{"formula": "hydroxylated bixbyite In2O3(111), with 3.4 bridging OH per nm²", "case": "reaction O-H* + AlCl3 → O-AlCl2* + HCl (first ligand exchange), 1.78 nm² cell", "xc": "RPBE//r2SCAN+rVV10", "remark": "r2SCAN+rVV10 missed its lab check on barriers; the saddle may be that of another motion", "activation energy from the adsorbed state [eV]": 1.15, "TS energy vs. separated reactants [eV]": -0.60, "ΔE‡_rev (referenced to an intermediate) [eV]": 0.35, "overall activation energy, largest rise from any state to a later one, with desorption included [eV]": 1.15}